Computed values

Calculations on ordered LaCu4Al0.5In0.5 in Immm with PBEsol yield a heat of formation of -0.2 eV/atom.
Calculations on WFe2Ni in I-4m2 with SevenNet-l3i5 (machine-learned potential) yield a heat of formation of -0.1 eV/atom.
Calculations on Cu7Rh3 in C2/m with r2SCAN yield a heat of formation of 0.1 eV/atom.
Calculations on In2Au3Pd2Ni2 in Cm with PBEsol yield a heat of formation of -0.2 eV/atom.
Calculations on As2Sb2Te2Se in P21/m with rVV10 yield a heat of formation of 0.0 eV/atom.
Calculations on a two-dimensional (2D) nanosheet of ordered Hf0.6Zr0.4S1.6Te0.4 in Cm (1 layer) with r²SCAN+D3(BJ) yield a heat of formation of -1.6 eV/atom.
With PET-OMAD-S (machine-learned potential), we obtain for In3RhMg12 in P4/mmm a heat of formation of -0.1 eV/atom.
Calculations on Mn3V2Ta in P4/mmm with r²SCAN+rVV10 (remark: doubtful: it includes the strain energy of another functional's geometry) yield a heat of formation of -0.1 eV/atom.
With HSE06, we obtain for GaCuSr2O3S in P4/nmm (remark: doubtful: it includes the strain energy of another functional's geometry) a heat of formation of -2.1 eV/atom.
With vdW-DF-cx, we obtain for AlB2-type Ga2Ba (remark: doubtful: it includes the strain energy of another functional's geometry) a heat of formation of -0.6 eV/atom.
Calculations on ordered Cs0.5K0.5ZnAs in P-3m1 with LDA (remark: doubtful: it includes the strain energy of another functional's geometry) yield a heat of formation of -0.4 eV/atom.
Calculations on CaTeMoO6 in P-421m with LDA (remark: doubtful: it includes the strain energy of another functional's geometry) yield a heat of formation of -2.3 eV/atom.
With LDA, we obtain for ordered Al0.375In0.625P0.25Sb0.75 in Pm (remark: doubtful: it includes the strain energy of another functional's geometry) a heat of formation of -0.1 eV/atom.
Calculations on Co5Pt4Mn in P4/m with PBEsol yield a heat of formation of 0.0 eV/atom.
With r2SCAN, we obtain for ordered Nb2W0.5Mo2.5 in P4/mmm a heat of formation of -0.1 eV/atom.
Calculations on Cu2Pd10Re3Ti in Pmmm with PBEsol yield a heat of formation of 0.1 eV/atom.